First-principles data

At the DFT-r2SCAN level, Zr3Co3Zn2Hg (Amm2, orthorhombic) (Amm2 site ordering, fraction of unlike pairs = 50%) shows a volume per atom of 16.2 Å³/atom.

At the rev-vdW-DF2 level, GeSb2S4 (R3m) (+0.8% biaxial strain in the (0001) plane) shows a volume per atom of 23.4 Å³/atom.